Computed values

With hybrid DFT (HSE06), we obtain for W7Ta4O31 [Cm, No. 8] a computed band gap of 2.7 eV.

With DFT (r2SCAN), we obtain for Ga12Zn5O2N14 [Pnnm, No. 58] a computed band gap of 1.0 eV.

With G0W0 with spin-orbit coupling, we obtain for ordered CaTe0.5Se0.5 [R-3m, No. 166] a computed band gap of 3.0 eV.

With r2SCANh, we obtain for NaReO4 [P-1] a computed band gap of 5.8 eV.

Calculations on Ga3AgTe5 [R3, No. 146] with r2SCAN+rVV10 yield a computed band gap of 1.1 eV.

With r2SCAN+rVV10, we obtain for MgAu2SiTe4 [I-42m] a computed band gap of 0.3 eV.

Calculations on TcBaO3 [Pm-3m, No. 221] with hybrid DFT (HSE06) yield a computed band gap of 2.8 eV.

Calculations on Cu3VTe4 [P-43m] with hybrid DFT (HSE06) yield a computed band gap of 1.2 eV.

With DFT (r2SCAN), we obtain for Ti3B4N [R-3m, No. 166] a computed band gap of 0.0 eV.

With hybrid DFT (HSE06), we obtain for CoAsTe [P21/c] a computed band gap of 0.1 eV.

With DFT (r2SCAN), we obtain for B4As3P [I-42m, No. 121] a computed band gap of 1.3 eV.

Calculations on ScOF [Pca21] with hybrid DFT (HSE06) yield a computed band gap of 6.4 eV.